Calculated properties

When K2AlGaSe4 in No. 1 is calculated with PET-OMAD-S (machine-learned potential), the heat of formation is -1.01 eV/atom.